Computed values

HSE06 (relaxed in HSE06) predicts that N_O in amorphous In-Ga-Zn-O (In:Ga:Zn = 1:3:2) (at an O site originally bonded to Ga at 1.86 Å, Ga at 1.87 Å, Ga at 2.19 Å, In at 2.30 Å) (remark: a learned potential made the glass; not checked against measurements, and a related check on crystals missed; the RPA puts such levels lower in energy; one site in one model; includes a lasting rearrangement of the glass) has a transition level ε(-/+) measured down from the CBM of 1.06 eV.
DD-PBE0 predicts that N_O in amorphous In-Ga-Zn-O (In:Ga:Zn = 3:1:1) (at an O site originally bonded to In at 2.10 Å, In at 2.18 Å, In at 2.23 Å, In at 2.40 Å) (remark: a learned potential made the glass; not checked against measurements, and a related check on crystals missed; a single hole may be bound too weakly; one site in one model) has a transition level ε(0/+) measured down from the CBM of 1.54 eV, a transition level ε(-/0) measured down from the CBM of 1.36 eV, a transition level ε(0/+) measured from the VBM of 1.54 eV and a transition level ε(-/0) measured from the VBM of 1.72 eV.
r²SCAN predicts that O interstitial in 1:4:1 (In:Ga:Zn) amorphous In-Ga-Zn oxide (at a site where it rests at charge 0 as a peroxide ion, with O bonded to Ga at 1.90 Å, Zn at 2.00 Å, and O bonded to Ga at 2.00 Å, Ga at 2.18 Å) (remark: a learned potential made the glass; not checked against measurements, and a related check on crystals missed; a single hole may be bound too weakly; one site in one model) has a transition level ε(-/0) measured down from the CBM of 1.64 eV, a transition level ε(2-/-) measured down from the CBM of 1.33 eV, a transition level ε(-/0) measured from the VBM of 0.15 eV and a transition level ε(2-/-) measured from the VBM of 0.46 eV.
dielectric-dependent range-separated hybrid r2SCAN predicts that Be on B's site in free-standing monolayer h-BN (remark: the conduction band edge is a weakly bound state; such values missed their lab check) has a transition level ε(-/0) measured down from the CBM of 5.33 eV.
r²SCAN predicts that O-site vacancy in an amorphous InGaZnO4 model cooled at 270 K/ps (mean over sites) (remark: a learned potential made the glass; not checked against measurements; the RPA puts such levels lower in energy; some of its traps are shallow in r2SCAN, and may ionise in a larger cell) has a transition level ε(0/2+) measured down from the CBM of -0.31 eV, a trap depth below EC of the (+2/0) level, after any downhill migration hop in each charge state of -0.37 eV and an Ec − Et(+2/0), both charges kept at one site of -0.17 eV.
DD-PBE0 predicts that F on O's site in amorphous In-Ga oxide (In:Ga = 1:5) (at an O site originally bonded to Ga at 1.84 Å, Ga at 1.90 Å, Ga at 1.98 Å) (remark: a learned potential made the glass; not checked against measurements; one site in one model) has a transition level ε(-/+) measured down from the CBM of -0.31 eV.
HSE06 predicts that N on O's site in amorphous In-Zn oxide (In:Zn = 1:2) (at an O site originally bonded to In at 2.11 Å, In at 2.13 Å, In at 2.26 Å, In at 2.32 Å) (remark: a learned potential made the glass; not checked against measurements, and a related check on crystals missed; a single hole may be bound too weakly; one site in one model) has a transition level ε(-/0) measured down from the CBM of 1.23 eV and a transition level ε(-/0) measured from the VBM of 0.83 eV.
HSE06 (relaxed in HSE06) gives N_O in amorphous In-Ga-Zn-O (In:Ga:Zn = 5:1:3) (at an O site originally bonded to Ga at 1.92 Å, Zn at 2.14 Å, In at 2.26 Å, In at 2.28 Å) (remark: a learned potential made the glass; not checked against measurements, and a related check on crystals missed; one site in one model) a transition level ε(0/+) measured down from the CBM of 0.15 eV, a transition level ε(-/0) measured down from the CBM of 1.16 eV, a transition level ε(-/+) measured from the VBM of 1.50 eV, a transition level ε(0/+) measured from the VBM of 2.01 eV and a transition level ε(-/0) measured from the VBM of 1.00 eV.
HISS predicts that O_i defect in amorphous Ga-Zn oxide, cation ratio Ga:Zn = 1:1 (at a site where it rests at charge 0 as a peroxide ion, with O bonded to Zn at 1.96 Å, Zn at 1.98 Å, and O bonded to Ga at 1.91 Å, Zn at 2.17 Å) (remark: a learned potential made the glass; not checked against measurements, and a related check on crystals missed; a single hole may be bound too weakly; one site in one model) has a transition level ε(-/0) measured down from the CBM of 1.26 eV, a transition level ε(2-/-) measured down from the CBM of 2.08 eV, a transition level ε(-/0) measured from the VBM of 2.83 eV and a transition level ε(2-/-) measured from the VBM of 2.01 eV.
r²SCAN gives N_O in amorphous In-Ga-Zn-O (In:Ga:Zn = 3:2:1) (at an O site originally bonded to Ga at 1.87 Å, Zn at 2.04 Å, Zn at 2.09 Å, In at 2.10 Å) (remark: a learned potential made the glass; not checked against measurements, and a related check on crystals missed; a single hole may be bound too weakly; one site in one model) a transition level ε(-/0) measured down from the CBM of 0.78 eV and a transition level ε(-/0) measured from the VBM of 0.63 eV.
r²SCAN predicts that vacant O site in amorphous In–Ga oxide (In:Ga = 3:1) (mean over sites) (remark: a learned potential made the glass; not checked against measurements; the RPA puts such levels lower in energy; leaves out sites that trap nothing, so probably too deep for the whole film; some of its traps are shallow in r2SCAN, and may ionise in a larger cell) has a transition level ε(0/2+) measured down from the CBM of -0.57 eV, a trap depth below EC of the (+2/0) level, after any downhill migration hop in each charge state of -0.78 eV and an Ec − Et(+2/0), both charges kept at one site of -0.35 eV.
HSE06 (relaxed in HSE06) predicts that O interstitial in 2:3:1 (In:Ga:Zn) amorphous In-Ga-Zn oxide (at a site where it rests at charge 0 as a peroxide ion, with O bonded to In at 2.12 Å, In at 2.19 Å, and O bonded to Ga at 2.00 Å, Ga at 2.03 Å) (remark: a learned potential made the glass; not checked against measurements, and a related check on crystals missed; one site in one model) has a transition level ε(-/0) measured down from the CBM of 0.94 eV, a transition level ε(2-/-) measured down from the CBM of 1.52 eV, a transition level ε(2-/0) measured from the VBM of 1.61 eV, a transition level ε(-/0) measured from the VBM of 1.90 eV and a transition level ε(2-/-) measured from the VBM of 1.33 eV.